gaseous ReCl3, name: rhenium trichloride / ωB97M-V//ωB97X-D3(BJ) (remark: a ground state's spin is unsure; the ion may have a lower form) / Re 5d character of the excess-electron orbital in the relaxed anion 47 % / Cl 3p character of the excess-electron orbital in the relaxed anion 33 % / Re 6s character of the excess-electron orbital in the relaxed anion 12 % / fraction of the excess-electron orbital not spanned by the occupied free-atom shells at the anion equilibrium geometry 6 % / RMS orbital radius of the additional electron in the relaxed negative ion 1.9 Å
gaseous ReO2Br, name: bromodioxorhenium / ωB97M-V//ωB97X-D3(BJ) / Re 5d character of the excess-electron orbital in the relaxed anion 68 % / O 2p character of the excess-electron orbital in the relaxed anion 15 % / Br 4p character of the excess-electron orbital in the relaxed anion 9 % / RMS orbital radius of the additional electron in the relaxed negative ion 1.5 Å
gaseous ReOF3, name: trifluorooxorhenium / ωB97M-V//ωB97X-D3(BJ) / Re 5d character of the excess-electron orbital in the relaxed anion 77 % / F 2p character of the excess-electron orbital in the relaxed anion 16 % / Re 6s character of the excess-electron orbital in the relaxed anion 5 % / RMS orbital radius of the additional electron in the relaxed negative ion 1.3 Å